Computed values

one Mo adatom on Mo(110) with substitutional In at x = 0.25 in the first atomic layer by transition-state theory on PBEsol with r2SCAN+rVV10's prefactor (remark: not checked against measurements; the added element's arrangement is assumed; the prefactor is assumed, and may be tenfold off) → rate per path of exchange with a surface atom (25 °C) 2.9e-24 s⁻¹, rate per path of exchange with a surface atom (100 °C) 7e-17 s⁻¹, rate per path of exchange with a surface atom (250 °C) 1.8e-08 s⁻¹, rate per path of exchange with a surface atom (400 °C) 0.00084 s⁻¹
single Cu self-adatom on Cu(100) under 3% biaxial tension by transition-state theory on PBEsol with r2SCAN+rVV10's prefactor (remark: not checked against measurements; the prefactor is assumed, and may be tenfold off) → rate per path of exchange with a surface atom (25 °C) 170 s⁻¹, rate per path of exchange with a surface atom (100 °C) 21000 s⁻¹, rate per path of exchange with a surface atom (250 °C) 4.9e+06 s⁻¹, rate per path of exchange with a surface atom (400 °C) 1e+08 s⁻¹